Computed values

The reaction Cl(g) → Cl(surface) on initially bare 4H-SiC(11-20) after adsorption of 18.6 Cl per nm² (surface area of 1.07 nm² per cell) was studied in rev-vdW-DF2//r2SCAN+rVV10 (remark: r2SCAN+rVV10 missed its lab check on metals; a rebuilt layer, which a real surface needn't reach), where its mean reaction energy (from zero up to this coverage) equals -2.87 eV.
The reaction HF(g) → F(surface) + 1/2 H2(g) on silicon (100) surface, initially bare with p(2×2) buckled dimers, with 13.5 × 10¹⁴ F atoms/cm² adsorbed (surface area of 1.18 nm² per cell) was studied in rev-vdW-DF2//r2SCAN+rVV10 (remark: r2SCAN+rVV10 missed its lab check on metals; a rebuilt layer, which a real surface needn't reach), where its mean reaction energy (from zero up to this coverage) equals -1.57 eV.